DFT results

As1 Cu6 O8 P1 (No. 195) was studied in DFT (r2SCAN), where its volume equals 11.1 Å³/atom.
Within DFT (r2SCAN), the indium gallium aluminum nitride In5GaAl2N8 (No. 8) ((001) biaxial strain, ε = -2.4%) is found to have a volume of 13.2 Å³/atom.
B3 N8 V3 (No. 174) (-4.5% strain along the [1-100] axis, no transverse cell relaxation) was studied in DFT (r2SCAN), where its theoretical band gap equals 0.25 eV.
SnSb2O6 (R3) (+1% uniaxial strain along [11-20]) was studied in DFT (LDA), where its volume equals 14.6 Å³/atom.
Within DFT-PBE, B1 In1 N1 P1 (No. 156) is found to have a volume of 14.1 Å³/atom.
the magnesium zinc oxide Mg2ZnO3 (No. 164) (uniaxially strained by +3% along [0001]) was studied in revPBE+D3(BJ), where its mean electron mass equals 0.30 m_e.
the platinum cadmium sulfide PtCdS2 (No. 123) was studied in DFT-PBE, where its energy of formation equals -0.16 eV/atom.
the gallium aluminum antimonide Ga3AlSb4 (No. 25) (uniaxially strained by +1.5% along [010]) was studied in DFT (LDA) (remark: doubtful: the gap is so narrow that the bands may be crossed or inverted), where its theoretical smallest direct gap equals 0.121 eV.
Within PBE+U, the gold iron fluoride AuFeF4 (No. 140) is found to have an energy of formation of -1.76 eV/atom.
the cesium platinum sulfide CsPt2S3 (No. 166) was studied in DFT-PBEsol, where its volume equals 25.3 Å³/atom.
Within hybrid DFT (HSE06), B3 Ga1 N2 P2 (No. 25) (at p = 4 GPa) is found to have a theoretical band gap of 1.06 eV.
the zirconium titanium silicide ZrTiSi2 (No. 11) was studied in BLYP, where its density of states within about 0.2 eV of the Fermi level equals 0.301 states/eV per atom.
GeSc2SeTe3 (Imm2) (+1.6% uniaxial strain along [010]) was studied in DFT-PBE, where its energy relative to the unstrained cell equals 2.416 meV/atom and its uniaxial stress, positive in tension equals 1.666 GPa.
In2 S1 Te1 (No. 46) (uniaxially strained by +1% along [100]) was studied in DFT (r2SCAN), where its energy relative to the unstrained cell equals 0.537 meV/atom and its uniaxial stress, positive in tension equals 0.595 GPa.
W3Ag (P2/m) was studied in EAM (force field), where its shear modulus (Hill average) equals 108.1 GPa, its Young's modulus (Hill average) equals 283.3 GPa, its Poisson's ratio (Hill average) equals 0.310, its longitudinal speed of sound in a polycrystal equals 4.899 km/s, its transverse speed of sound in a polycrystal equals 2.571 km/s and its elastic Debye temperature equals 334.7 K.
Within SevenNet-0 (machine-learned potential), the magnesium zinc oxide MgZnO2 (No. 156) (P3m1-ordered, unlike-pair fraction 25%) is found to have an energy relative to the P3m1 order with 38% unlike pairs of 2.851 meV/atom.
Within DFT (LDA), the molybdenum cobalt silicide MoCoSi (No. 216) is found to have a volume of 13.5 Å³/atom.
A sheet of GeBiInSe4 was studied in DFT-PBE (remark: doubtful), where its ionization energy equals 5.65 eV.
Within PET-OMat-S (machine-learned potential), Ce3In (Pm-3m) is found to have a volume of 28.3 Å³/atom.
Within DFT-PBEsol, the barium aluminum titanium oxide BaAl2TiO6 (No. 155) is found to have a hole mass (harmonic mean over directions) of 0.938 m_e.
the yttrium tantalum niobium oxide Y2TaNbO8 (No. 5) ((001) biaxial strain, ε = -2%) was studied in DFT-PBEsol, where its volume equals 11.8 Å³/atom.
Within PET-OMat-S (machine-learned potential), PbGe9 (Imm2) is found to have a shear modulus (Hill average) of 33.73 GPa and a Young's modulus (Hill average) of 82.80 GPa.
Ca2 Cl2 O2 Pd1 (No. 139) was studied in DFT-PBEsol, where its density equals 4.117 g/cm³, its mean distance to the nearest neighbour equals 2.389 Å, its lattice constant a equals 3.969 Å, its lattice constant c equals 14.82 Å and its mean distance from the Pd site to its 4 nearest neighbours equals 1.985 Å.
GaS (F-43m) was studied in PBE+D3(BJ), where its energy of formation equals -0.27 eV/atom. When GaS (P63/mmc) is measured, the formation enthalpy is -46.4 kcal/mol (298 K, combustion calorimetry).
Within DFT (r2SCAN), the ruthenium telluride RuTe2 (No. 205) (at p = 6 GPa) is found to have a lattice constant a of 6.347 Å, a density of 9.257 g/cm³, a mean distance to the nearest neighbour of 2.627 Å and a mean distance from the Te site to its 4 nearest neighbours of 2.669 Å. In the lab, RuTe2 (pyrite type (C2), Pa-3) at ambient pressure shows a = 6.373 Å. In the lab, RuTe2 (pyrite, Pa-3) at ambient pressure shows a density of 9.066 g/cm³.
LaAl2Ge2 (P-3m1) (+1.5% biaxial strain in the (0001) plane) was studied in DFT-PBEsol, where its density of states within about 0.2 eV of the Fermi level equals 0.356 states/eV per atom, its energy relative to the unstrained cell equals 3.479 meV/atom and its mean in-plane stress, positive in tension equals 1.555 GPa.
TlAg3Se2 (C2/m) (-2.4% biaxial strain in the (001) plane) was studied in WC, where its theoretical band gap equals 0.27 eV.
Within DFT-PBE, PtNi3Si4 (Pm) (-1.2% biaxial strain in the (010) plane) is found to have a longest distance from Ni to its first shell of neighbours of 2.787 Å and a strain normal to the (010) plane of 1.575 %.
Within DFT-PBEsol, Cu2InAlSe4 (I-4) (+3% uniaxial strain along [100], other dimensions held) is found to have an energy relative to the unstrained cell of 5.269 meV/atom and a uniaxial stress, positive in tension of 2.541 GPa.
Within PBE0, Au2 In2 S3 Se1 (No. 5) is found to have a theoretical smallest direct gap of 3.049 eV.
Al3 B1 Ga2 N6 (No. 156) was studied in MACE-MPA-0 (machine-learned potential), where its energy of formation equals -0.92 eV/atom.
Within DFT-PBEsol, LaYTi2O6 (P4/mmm) (at 3 GPa) is found to have a density of states within about 0.2 eV of the Fermi level of 0.384 states/eV per atom.